{"formula": "clean TiN(100)", "case": "HfCl4 adsorbed on a full inhibitor layer of butylphosphonic acid (bound by BuPO3H2 → PC4H10O3* + ½ H2; 5.6 per nm²), less one molecule per cell,, 1.78 nm² of surface per supercell", "xc": "transition-state theory on r2SCAN+rVV10", "remark": "not checked against measurements; with estimated vibrations", "Ea(molecular desorption, 250 °C) in the Arrhenius rate law [eV]": 0.37, "base-10 logarithm of the Arrhenius A factor for non-dissociative desorption in s⁻¹ at 250 °C": 16.5, "log10 of the molecular desorption rate constant in s⁻¹ at 150 °C": 12.0, "log10 of the molecular desorption rate constant in s⁻¹ at 250 °C": 12.9}
{"formula": "a-In–Ga–Zn–O with cation ratio In:Ga:Zn = 2:1:1", "case": "O atom (bonded to 2 Ga and 1 Zn; 2.99 Å from the defect) at interstitial H (charge -1; as H on metal; nearest metals Zn at 1.7 Å, Zn at 1.7 Å, In at 2.5 Å, Ga at 3.0 Å and Zn at 3.2 Å)", "xc": "r²SCAN", "remark": "not checked against measurements; a learned potential made the glass; usually not the lowest form at this charge; without the cell's charged background, about 0.2 eV higher per unit of positive charge; with the core hole its sign may differ", "initial-state O 1s core-level binding energy shift relative to the O average in the defect-free film [eV]": 0.27, "change in the atom's initial-state O 1s binding energy on introducing the defect [eV]": -0.24}
{"formula": "Mo(OH)* → Mo* + OH* on the Si-terminated (110) surface of Mo₃Si", "xc": "harmonic transition-state theory on RPBE//rev-vdW-DF2", "log₁₀ of the forward rate constant kf (s⁻¹) at 200 °C": 3.3, "log₁₀ of the forward rate constant kf (s⁻¹) at 300 °C": 4.7, "log₁₀ of the forward rate constant kf (s⁻¹) at 400 °C": 5.8, "log10(k_rev/s⁻¹) at 300 °C, per site at unit coverages": 10.4}
{"formula": "bare (0001) face of ruthenium", "case": "reaction [C2H5O]* + HfI4 → I* + [C2H5O]HfI3 at a full inhibitor layer of ethanol (bound by EtOH → C2H5O* + ½ H2; 5.7 per nm²), 1.57 nm² of surface per supercell", "xc": "optB88-vdW//r2SCAN+rVV10", "remark": "not checked against measurements", "energy of the adsorbed products relative to the separated reactants [eV]": -1.71}
{"formula": "gas-phase dissociative ionization e⁻ + Al(MeCp) → Al + MeCp⁺ + 2 e⁻", "xc": "r2SCAN-D4//ωB97X-D3(BJ)", "remark": "not checked against measurements; a ground state's spin is unsure", "thermochemical threshold at 0 K [eV]": 11.64}
{"formula": "gaseous MoF2Cl3", "case": "name: trichlorodifluoromolybdenum", "xc": "ωB97M-V//ωB97X-D3(BJ)", "energy of the optimised cation relative to the vertically ionised molecule [eV]": -0.52, "energy change of the anion on relaxation from the neutral geometry [eV]": -0.45}
{"formula": "ZrO₂:Y,Sc (antipolar Pbca, Y = 3.12% of cations, Sc = 3.12% of cations, compensating V_O = 1.56% of O sites)", "case": "zero pressure, one Zr₃₀YScO₆₃ SQS", "xc": "DFT-LDA", "remark": "not checked against measurements", "shortest cell edge in the pseudocubic setting [Å]": 4.997, "intermediate pseudocubic lattice parameter [Å]": 5.051, "longest pseudocubic lattice constant [Å]": 5.211}
{"formula": "H-elimination step cyclo[C(O)CH₂CHCHCHCH₂CH₂CH]* → cyclo[C(O)CH₂CHCHCHCHCH₂CH]* + H* on an Cu(111) slab", "xc": "harmonic transition-state theory on r2SCAN+rVV10//rev-vdW-DF2", "remark": "the same calculation in rev-vdW-DF2 missed its lab check on barriers", "log₁₀ of the forward rate constant kf (s⁻¹) at 200 °C": 6.8, "log₁₀ of the forward rate constant kf (s⁻¹) at 300 °C": 7.9, "log₁₀ of the forward rate constant kf (s⁻¹) at 400 °C": 8.8, "log10(k_rev/s⁻¹) at 300 °C, per site at unit coverages": 7.8}
{"formula": "PSG with a cation fraction P/(P + Si) of 1/9 (model Si₃₂P₄O₇₄)", "case": "reaction P=O + H2O → P(OH)-OH of one molecule with one P=O bond, at one 1.45 Å double bond between the attacked P (bonded to 4 O) and O (bonded to 1 P), selected for its low transition state", "xc": "PBE0-D3(BJ) on r2SCAN+rVV10 geometries", "remark": "not checked against measurements; the glass is a bond-switching model", "ΔE(free molecule + empty glass → pre-reaction complex) [eV]": -0.48}
{"formula": "theta-Al2O3", "sg": "C2/m", "case": "interstitial Cl, in the lowest form on its migration path", "xc": "HSE", "remark": "not checked against measurements", "relaxation volume in charge state -1 with the Fermi level at the valence band maximum [Å3]": 16.8, "trace of the relaxation volume tensor for q = -1, EF at the CBM [Å3]": 9.6}
{"formula": "the reactant complex of the gas-phase reaction CoCp(CO) + SiF(OH)(OSiH3)2 → CoH(OSiF(OSiH3)2)Cp(CO)", "case": "triplet; second reactant: a molecular model of a silanol beside a fluoride; surface modeled: silica", "xc": "r2SCAN-D4//ωB97X-D3(BJ)", "remark": "not checked against measurements", "H(298 K) − ΣH(free reactants, 298 K) [kJ mol⁻¹]": -42.3}
{"formula": "native oxide of tungsten, modeled as amorphous WO₃ with 4.1 OH per nm²", "case": "reaction O-H* + MoO2Br2 → O-MoOBr2(OH)*, 10 Pa gas pressure, 1.46 nm² cell", "xc": "transition-state theory on ωB97M-V//r2SCAN+rVV10", "remark": "r2SCAN+rVV10 missed its lab check on sticking probabilities; a lower path may exist; one patch of a glass that a learned potential made; with estimated vibrations", "log10[k(250 °C)/s⁻¹] for the adsorbed precursor state reacting": 6.1}
{"formula": "gas-phase silylation reaction MoCl₄ + SiH₄ → Mo(SiH₃)Cl₃ + HCl", "xc": "PW6B95-D3(BJ)//ωB97X-D3(BJ)", "remark": "not checked against measurements", "ΔH‡(298 K) relative to separated reactants on the triplet surface [kJ mol⁻¹]": 127.1}
{"formula": "gaseous PhNO2", "case": "name: nitrobenzene", "xc": "ωB97M-V//ωB97X-D3(BJ)", "remark": "not checked against measurements", "EA (vertical) [eV]": 0.58, "VDE (anion) [eV]": 1.36}
{"formula": "La-substituted wurtzite Al₀.₈₃Sc₀.₁₇N (4.17% cation-site substitution)", "case": "zero stress, single Al₃₈Sc₈La₂N₄₈ SQS, lowest-energy unconstrained switching path found, 48 f.u. reversed", "xc": "r²SCAN", "remark": "not checked against measurements", "ferroelectric switching energy barrier [meV per formula unit]": 65.2}
{"formula": "initially bare m-ZrO₂(1̄11) after adsorption of 5.3 HF/nm²", "case": "periodic surface cell, 1.33 nm² in area", "xc": "r2SCAN+rVV10", "remark": "a rebuilt layer, which a real surface needn't reach", "average Bader charge on added F atoms coordinated to 2 Zr [e]": -0.77, "r(F-Zr), average bond length for added F atoms bonded to 2 Zr [Å]": 2.193}
{"formula": "vacancy of Se in free-standing monolayer WSSe (Janus 2H)", "xc": "HSE", "remark": "not checked against measurements", "E_f(q = 0), referenced to bulk Se [eV]": 2.60}
{"formula": "conversion of NH₂OH and Si(NH₂)(NHSiH₃)₃ to NH₃ and Si(ONH₂)(NHSiH₃)₃ in an aqueous medium", "case": "pure water as a continuum only, non-dissociated solutes at 1 mol/L", "xc": "r2SCAN-D4/SMD//B3LYP-D4", "remark": "checked against only a few measurements", "free-energy change ΔG from reactants to products at 25 °C [kJ mol⁻¹]": -42.2}
{"formula": "gaseous W(C2H4)(CO)4", "case": "name: tetracarbonyl(ethylene)tungsten", "xc": "ωB97X-D3(BJ)", "zero-point vibrational energy (ZPVE) [eV]": 2.366}
{"formula": "protolytic equilibrium [ZnCl₂(H₂O)₂] ⇌ [ZnCl₂(OH)(H₂O)]⁻ + H⁺ in aqueous medium", "xc": "PBE0-D3(BJ)/SMD//B3LYP-D4 with no outer waters and a literature proton hydration energy", "remark": "the same calculation in ωB97M-V/SMD missed its lab check; the method's mean absolute error on like measurements is 4.1 log units", "pKa value at 25 °C": 9.9}
{"formula": "a-In–Ga–Zn–O with cation ratio In:Ga:Zn = 3:1:2", "case": "O atom (neighbours In at 2.06 Å (which has 4 O), In at 2.07 Å (5 O), In at 2.17 Å (5 O); 2.08 Å from the defect) at an O vacancy (charge +2; the missing O was bonded to 2 In and 1 Ga; nearest metals In at 2.3 Å, In at 2.4 Å, Ga at 2.6 Å, Zn at 3.4 Å and Ga at 3.5 Å)", "xc": "r2SCAN with half a core hole", "remark": "such values missed their lab check; a learned potential made the glass", "O K-edge XANES onset shift (same atom, with defect minus without) [eV]": -0.68, "O K-edge absorption centroid shift relative to the same atom without the defect [eV]": -0.05}
{"formula": "free pair of neutral xenon and platinum atoms", "case": "lowest-energy electronic solution found, classical scattering integral over the repulsive part of the pair potential, energy as ECM", "xc": "scalar-relativistic MP2", "remark": "not checked against measurements", "transport cross section at 100 eV [Å²]": 5.77, "transport cross section at 300 eV [Å²]": 3.88, "transport cross section at 1000 eV [Å²]": 2.28, "transport cross section at 3000 eV [Å²]": 1.27}
{"formula": "crystalline Mo(C₅H₅)(CO)₃H", "case": "P21/c phase, molecular solid, 4 formula units in each primitive cell", "xc": "r2SCAN-D4//rev-vdW-DF2", "remark": "the same calculation in rev-vdW-DF2 missed its lab check on differences between like compounds", "sublimation energy at 0 K without ZPE [kJ mol⁻¹]": 81.2, "Δ_subH at 298 K [kJ mol⁻¹]": 75.8, "D4 London dispersion contribution to the sublimation energy (no vibrations) [kJ mol⁻¹]": 44.5}
{"formula": "ferroelectric o-phase (Pca21) Hf₀.₅Zr₀.₅O₂ (001) layer between two grounded Ti-terminated TiN (111) contacts", "case": "8 cation planes thick, ordered alloy, rock-salt TiN strained to fit the film, abrupt single-domain model, polarization counted from cubic fluorite, with 1/2 O removed for each outermost cation at its top interface, polarized away from the top interface", "xc": "TASK on r2SCAN+rVV10 geometries", "remark": "not checked against measurements; the film became distorted at an interface; the reference film became distorted at an interface", "Δ(E_CBM − EF) at the top interface relative to the stoichiometric termination [eV]": 0.21}
{"formula": "gaseous tin dichloride (SnCl2)", "case": "Cl atom (bonded to Sn; one of 2 alike), isolated-molecule calculation", "xc": "HSE06 ΔSCF on r2SCAN+rVV10 geometries", "vacuum-referenced Cl 2p3/2 core-level binding energy calibrated against one experimental peak [eV]": 205.12, "ΔBE(Cl 2p3/2) vs. Cl bonded to H in HCl(g) [eV]": -2.27}
{"formula": "180° polarization domain wall on (213̄0) in wurtzite-structure AlN", "case": "IDB* structure, kink-kink separation 2.5 cells, kink-mediated wall motion using the existing kinks, ε_biax = -1% (⊥ polar axis)", "xc": "HSE06 on r2SCAN+rVV10 geometries", "remark": "not checked against measurements; small changes of the gap are unreliable", "computed band-gap energy (of a single domain, on the supercell's k-mesh) [eV]": 5.85, "computed band-gap energy (with the walls, on the supercell's k-mesh) [eV]": 5.72, "valence band edge relative to the single-domain value [eV]": 0.11, "conduction band offset relative to a single domain [eV]": -0.02}
{"formula": "amorphous InGaZnO₄ with a surface OH concentration of 6.9 per nm²", "case": "reaction O-H* + In(acac)3 → O-In(acac)2* + Hacac (first ligand exchange), slab model with a 1.16 nm² lateral cell", "xc": "RPBE//r2SCAN+rVV10", "remark": "r2SCAN+rVV10 missed its lab check on barriers; one patch of a glass that a learned potential made", "overall activation energy, largest rise from any state to a later one, with desorption included [eV]": 2.15}
{"formula": "diamond cubic Si", "sg": "Fd3̄m", "case": "substitutional In neighboring substitutional Ga, charge -1, spin 1/2, about C3v symmetry, nucleus: Si with 3 Si at 2.34 to 2.35 Å and 1 Ga at 2.37 Å, 2.37 Å from the atom with the most spin, mean of 3 alike", "xc": "HSE", "remark": "rough, as it's sensitive to the k-mesh; the isotropic part lacks core polarization", "Fermi-contact hyperfine coupling a for silicon-29 [MHz]": -1.85, "anisotropic HF interaction constant b for ²⁹Si (defined by A∥ = a + 2b) [MHz]": -2.28}
{"formula": "gas-phase dissociative electron attachment e⁻ + GaEt3 → GaEt2⁻ + C2H5", "xc": "PBE0-D3(BJ)//ωB97X-D3(BJ)", "remark": "not checked against measurements", "thermochemical threshold at 0 K [eV]": 1.91}
{"formula": "HfO₂, o-phase, Pbca, antipolar", "case": "in-plane lattice fixed to the polar phase's (111) plane at 0% biaxial strain, most stable orientation of this phase", "xc": "r2SCAN+rVV10", "remark": "not checked against measurements", "energy relative to the polar orthorhombic Pca2_1 film [meV per formula unit]": -19.1}
{"formula": "the gas-phase reaction C6H5NH2 + SiCl(OSiH3)3 → HCl + Si(OSiH3)3(NHC6H5)", "case": "second reactant: a molecular model of a chloride; surface modeled: silica", "xc": "PBE0-D3(BJ)//ωB97X-D3(BJ)", "remark": "not checked against measurements", "ΔHTS (298 K, singlet, step 2 of 2, vs. separated reactants) [kJ mol⁻¹]": -4.0}
{"formula": "hexagonal Co", "sg": "P6₃/mmc", "xc": "GGA-PBEsol", "atomic magnetic moment of Co [μB]": 1.63}